DFT results

a stack of monoclinic HfO2(001) between TiN(111) electrodes, interface 1
functional: DFT (PBEsol)
remark: one small model of the interface; the same calculation in HSE06 failed its lab check on electron barriers
hole injection barrier from the electrode Fermi level into the oxide valence band: 3.63 eV

a stack of amorphous ZrO2 between TiN(001) electrodes, interface 1
functional: DFT (PBEsol)
remark: one small model of the interface; the same calculation in HSE06 failed its lab check on electron barriers
hole injection barrier from the electrode Fermi level into the oxide valence band: 2.83 eV